{"compound": "bare Ir(111) surface", "system": "ordered monolayer of the amine C10H6F17N (R-NH2 → RNH2*, R = 1H,1H,2H,2H-perfluorodecyl), 2.62 molecules per square nanometre, with 1 in the computational cell", "method": "BEEF-vdW on rev-vdW-DF2 geometries", "remark": "this kind of calculation missed its lab check; such changes were mostly too negative", "Φ_coated − Φ_uncoated [eV]": -1.25}
{"compound": "pristine (110) face of NiAl", "system": "ordered monolayer of the carboxylic acid C12H25NO2 (R-COOH → RCOO* + ½ H2, R = 11-aminoundecyl), 4.33 molecules per square nanometre, with 1 in the computational cell", "method": "rev-vdW-DF2", "remark": "this kind of calculation missed its lab check; such changes were mostly too negative", "Φ_coated − Φ_uncoated [eV]": -2.60}
{"compound": "α-Al2O3(1-102) (hydroxylated, terminal OH 4.1/nm², bridging OH 4.1/nm²)", "system": "ordered monolayer of the aminosilane C22H49NSi (O-H* + R-SiMe2(NMe2) → O-SiMe2R* + HNMe2, R = octadecyl), 2.05 molecules per square nanometre, with 1 in the computational cell", "method": "BEEF-vdW on rev-vdW-DF2 geometries", "remark": "this kind of calculation missed its lab check; such changes were mostly too negative", "work function shift ΔΦ on coating (vacuum-level step, excluding band bending) [eV]": 0.08}
{"compound": "bare Au(111) surface", "system": "ordered monolayer of the amine C4H11N (R-NH2 → RNH2*, R = butyl), 3.92 molecules per square nanometre, with 2 in the computational cell", "method": "rev-vdW-DF2", "remark": "this kind of calculation missed its lab check; such changes were mostly too negative; without the herringbone reconstruction; not every molecule is bonded to the surface", "Φ_coated − Φ_uncoated [eV]": -1.85}
{"compound": "bare Ta(110) surface", "system": "ordered monolayer of the amine C8H19N (R-NH2 → RNH2*, R = octyl), 3.72 molecules per square nanometre, with 2 in the computational cell", "method": "rev-vdW-DF2", "remark": "this kind of calculation missed its lab check; such changes were mostly too negative", "Φ_coated − Φ_uncoated [eV]": -2.55}
{"compound": "bare Al(111) surface", "system": "ordered monolayer of the alkyne C20H38 (R-C≡CH → RCC* + ½ H2, R = octadecyl), 4.15 molecules per square nanometre, with 2 in the computational cell", "method": "rev-vdW-DF2", "remark": "this kind of calculation missed its lab check; such changes were mostly too negative; a thicker slab binds a little more weakly", "Φ_coated − Φ_uncoated [eV]": -1.04}
{"compound": "clean θ-TaN(0001) slab terminated in Ta", "system": "ordered monolayer of the phosphonic acid C12H27O3P (R-PO(OH)2 → RPO3H* + ½ H2, R = dodecyl), 3.84 molecules per square nanometre, with 2 in the computational cell", "method": "optB88-vdW on rev-vdW-DF2 geometries", "remark": "this kind of calculation missed its lab check; such changes were mostly too negative; noisy by about 0.05 eV; a head's P has sunk onto the metal, so it's no plain phosphonate; a packing with broken molecules is lower, so the layer may not last; a proton has passed between the heads, so the equation gives their average form", "Φ_coated − Φ_uncoated [eV]": -2.11}
{"compound": "bare tetragonal SrTiO3(001), TiO2-ended", "system": "ordered monolayer of the thiol C10H5F17S (R-SH → RS* + H*, R = 1H,1H,2H,2H-perfluorodecyl, H* on a surface anion), 1.65 molecules per square nanometre, with 1 in the computational cell", "method": "BEEF-vdW on rev-vdW-DF2 geometries", "remark": "this kind of calculation missed its lab check; such changes were mostly too negative", "work function shift ΔΦ on coating (vacuum-level step, excluding band bending) [eV]": 0.25}
{"compound": "hexagonal La2O3, clean (0001) surface", "system": "ordered monolayer of the phosphonic acid C12H27O3P (R-PO(OH)2 → RPO3H* + H*, R = dodecyl, H* on a surface anion), 2.99 molecules per square nanometre, with 2 in the computational cell", "method": "BEEF-vdW on rev-vdW-DF2 geometries", "remark": "this kind of calculation missed its lab check; such changes were mostly too negative; protons moved, so the layer isn't quite the equation's product; includes a rearrangement of the surface", "work function shift ΔΦ on coating (vacuum-level step, excluding band bending) [eV]": -0.48}
{"compound": "Si(110) with a full monolayer of atomic H in atop positions", "system": "ordered monolayer of the alkyne C20H38 (Si-H* + R-C≡CH → Si-CH=CHR*, R = octadecyl), 4.79 molecules per square nanometre, with 2 in the computational cell", "method": "optB88-vdW on rev-vdW-DF2 geometries", "remark": "this kind of calculation missed its lab check; such changes were mostly too negative", "work function shift ΔΦ on coating (vacuum-level step, excluding band bending) [eV]": -0.96}
{"compound": "pristine (100) face of TiN", "system": "ordered monolayer of the amine C4H11N (R-NH2 → RNH2*, R = butyl), 4.48 molecules per square nanometre, with 2 in the computational cell", "method": "rev-vdW-DF2", "remark": "this kind of calculation missed its lab check; such changes were mostly too negative; its size may be too small, as electrons can leak through the layer", "Φ_coated − Φ_uncoated [eV]": -1.47}
{"compound": "bare Re(0001) surface", "system": "ordered monolayer of the carboxylic acid C19H38O2 (R-COOH → RCOO* + ½ H2, R = octadecyl), 5.08 molecules per square nanometre, with 1 in the computational cell", "method": "r²SCAN+rVV10 on rev-vdW-DF2 geometries", "remark": "this kind of calculation missed its lab check; such changes were mostly too negative", "Φ_coated − Φ_uncoated [eV]": -1.96}
{"compound": "pristine (100) face of TiC", "system": "ordered monolayer of the amine C4H11N (R-NH2 → RNH2*, R = butyl), 5.36 molecules per square nanometre, with 1 in the computational cell", "method": "r²SCAN+rVV10 on rev-vdW-DF2 geometries", "remark": "this kind of calculation missed its lab check; such changes were mostly too negative", "Φ_coated − Φ_uncoated [eV]": -2.64}
{"compound": "bare Ni(111) surface", "system": "ordered monolayer of the phosphonic acid C6H7O3P (R-PO(OH)2 → RPO3* + H2, R = phenyl), 3.21 molecules per square nanometre, with 1 in the computational cell", "method": "r²SCAN+rVV10 on rev-vdW-DF2 geometries", "remark": "this kind of calculation missed its lab check; such changes were mostly too negative", "Φ_coated − Φ_uncoated [eV]": -1.07}
{"compound": "bare Pt(111) surface", "system": "ordered monolayer of the alcohol C8H18O (R-OH → RO* + ½ H2, R = octyl), 5 molecules per square nanometre, with 1 in the computational cell", "method": "rev-vdW-DF2", "remark": "this kind of calculation missed its lab check; such changes were mostly too negative", "Φ_coated − Φ_uncoated [eV]": -1.31}
{"compound": "bare TiO2(110) in the rutile structure", "system": "ordered monolayer of the phosphonic acid C11H23O3P (R-PO(OH)2 → RPO3H* + H*, R = undec-10-enyl, H* on a surface anion), 5.23 molecules per square nanometre, with 2 in the computational cell", "method": "optB88-vdW on rev-vdW-DF2 geometries", "remark": "this kind of calculation missed its lab check; sensitive to the slab's thickness; such changes were mostly too negative; not every molecule is bonded to the surface; protons moved, so the layer isn't quite the equation's product", "work function shift ΔΦ on coating (vacuum-level step, excluding band bending) [eV]": -1.16}